{"formula": "bare (111)-oriented copper surface", "case": "surface Cu atom (bonded to 9 Cu, and to Cl of the adsorbate; level with the adsorbate-free surface's top heavy atom; one of 8 alike) beside reacted CCl4 (split into CCl2 (on Cu) and 2 × Cl (on Cu)), surface coverage 1.14 nm⁻²", "xc": "r2SCAN ΔSCF on r2SCAN+rVV10 geometries", "remark": "its lab check passed, but had no case like this; other products may be lower", "binding energy Eb of the copper 2p3/2 level with respect to the Fermi energy after calibration to one experimental line [eV]": 932.62, "ΔBE(Cu 2p3/2) vs. the substrate peak [eV]": -0.19, "Cu 2p3/2 initial-state shift vs. the substrate line [eV]": -0.33, "screening component of the substrate-referenced copper 2p3/2 binding-energy shift [eV]": 0.14}